First-principles data

Q: What does r²SCAN on HSE06 geometries give for the C_N–Mg_Al center in AlN (charge -1, spin 1/2, about C3v symmetry, nucleus: Al with 4 N at 1.88 to 1.90 Å, 4.25 Å from the atom with the most spin, mean of 6 alike) (remark: the isotropic part lacks core polarization)?
A: The ²⁷Al isotropic hyperfine coupling constant is 0.94 MHz and the ²⁷Al dipolar hyperfine coupling b (A∥ = a_iso + 2b) is 0.45 MHz.

Q: What does PBEsol on HSE06 geometries give for the Co_i defect in sapphire (Al2O3) (charge 0, spin 1/2, about C1 symmetry, nucleus: Al with 5 O at 1.83 to 1.99 Å, 2.38 Å from the atom with the most spin) (remark: this charge is never the stable one; the isotropic part lacks core polarization)?
A: The ²⁷Al isotropic hyperfine coupling constant is -30.9 MHz and the ²⁷Al dipolar hyperfine coupling b (A∥ = a_iso + 2b) is -0.58 MHz.